At the r2SCAN+rVV10 level, the band of the Hf-Cl stretch of Cl bonded to Hf (mixed with the bend of OH bonded to C and Hf; one mode per cell) at the reacting site after the step O-HfCl3* + glycol → O-HfCl2(OCH2CH2OH)* + HCl (earlier: HfCl4 binds at O-H and loses Cl as HCl) on alpha-cristobalite SiO<sub>2</sub> (101) surface carrying 4.9 × 10¹⁴ single silanols/cm² (supercell cross-section 1.6 nm²) (remark: such values missed their lab check in r2SCAN+rVV10; the product may have lower forms; less sure, as it couples to atoms that were held) shows a harmonic wavenumber of 358 cm-1.